First-principles data

r²SCAN+rVV10 run on amorphous GeSe network, reaction Ge-Se + NH3 → Ge-NH2 + H-Se of one molecule with one Ge-Se bond, once the molecule has reacted with one 2.5 Å bond between the attacked Ge (bonded to 2 Se) and the leaving Se (bonded to 2 Ge, bond angle 93°), selected for its low transition state (remark: a learned potential made the glass; the attacked bond doesn't fully break) finished: distance from the attacked Ge to the leaving Se = 2.83 Å, distance from the attacked Ge to the molecule's N = 1.83 Å, distance from the molecule's N to the transferred H = 3.05 Å, distance from the leaving Se to the transferred H = 1.48 Å